Simulation summary

Task: estimate the DFT (r2SCAN) result for TaV4Ga3 (Immm).
Answer: number of 5d electrons per tantalum atom in filled states 4.2, DOS-weighted average of E − E$_{F}$ over occupied Ta 5d states -2.49 eV, number of 3d electrons per vanadium atom in filled states 4.0, DOS-weighted average of E − E$_{F}$ over occupied V 3d states -1.55 eV, number of 4s electrons per gallium atom in filled states 1.1 and DOS-weighted average of E − E$_{F}$ over occupied Ga 4s states -7.23 eV

Task: estimate the DFT (r2SCAN) result for tetragonal YPdIn$_{6}$ (P4/mmm, tetragonal).
Answer: number of 5p electrons per indium atom in filled states 2.1 and DOS-weighted average of E − E$_{F}$ over occupied In 5p states -3.59 eV